{"compound": "In3SnBi4", "space_group": "C2/m", "method": "r²SCAN+rVV10", "ħω_p (intraband, unscreened) [eV]": 5.74, "smallest principal Drude plasma energy ħω_p [eV]": 4.57, "first (lowest) plasmon energy [eV]": 12.86, "−ε_1/ε_2 at 633 nm": 0.79, "α_s (opaque sample) [%]": 22, "VLT (10 nm film) [%]": 15}
{"compound": "ordered VW0.5Mo0.5", "space_group": "Fm-3m", "method": "DFT-r2SCAN", "ħω_p (intraband, unscreened) [eV]": 7.75, "first (lowest) plasmon energy [eV]": 11.35, "α_s (opaque sample) [%]": 34, "VLT (10 nm film) [%]": 16, "mean imaginary part of the interband dielectric function from 800 to 2500 nm": 29}
{"compound": "Ag8Se", "space_group": "I4/mmm", "method": "DFT-r2SCAN", "ħω_p (intraband, unscreened) [eV]": 4.01, "−ε_1/ε_2 at 633 nm": 0.45, "α_s (opaque sample) [%]": 36, "VLT (10 nm film) [%]": 28, "width of the hyperbolic region [eV]": 0.00, "mean imaginary part of the interband dielectric function from 800 to 2500 nm": 42}
{"compound": "Y3Rh5Ga2", "space_group": "P4/mbm", "method": "DFT-r2SCAN", "ħω_p (intraband, unscreened) [eV]": 4.04, "smallest principal Drude plasma energy ħω_p [eV]": 3.22, "first (lowest) plasmon energy [eV]": 12.49, "−ε_1/ε_2 at 633 nm": 0.20, "α_s (opaque sample) [%]": 41, "VLT (10 nm film) [%]": 33}
{"compound": "YThAl6", "space_group": "P-6m2", "method": "DFT-r2SCAN", "ħω_p (intraband, unscreened) [eV]": 2.99, "smallest principal Drude plasma energy ħω_p [eV]": 2.25, "first (lowest) plasmon energy [eV]": 14.40, "−ε_1/ε_2 at 633 nm": 0.09, "α_s (opaque sample) [%]": 34, "VLT (10 nm film) [%]": 12}
{"compound": "Y8CP3Te4", "space_group": "R-3m", "method": "r²SCAN+rVV10", "ħω_p (intraband, unscreened) [eV]": 3.19, "smallest principal Drude plasma energy ħω_p [eV]": 2.22, "first (lowest) plasmon energy [eV]": 16.21, "α_s (opaque sample) [%]": 65, "VLT (10 nm film) [%]": 47, "width of the hyperbolic region [eV]": 0.23}
{"compound": "Sr2Zn4SnSi3", "space_group": "P-4m2", "method": "DFT-r2SCAN", "ħω_p (intraband, unscreened) [eV]": 4.42, "smallest principal Drude plasma energy ħω_p [eV]": 1.21, "first (lowest) plasmon energy [eV]": 13.39, "α_s (opaque sample) [%]": 44, "VLT (10 nm film) [%]": 20, "width of the hyperbolic region [eV]": 0.65}
{"compound": "Zr3PbO", "space_group": "Cmcm", "method": "DFT-r2SCAN", "ħω_p (intraband, unscreened) [eV]": 3.07, "smallest principal Drude plasma energy ħω_p [eV]": 2.33, "first (lowest) plasmon energy [eV]": 16.37, "α_s (opaque sample) [%]": 45, "VLT (10 nm film) [%]": 26, "width of the hyperbolic region [eV]": 0.00}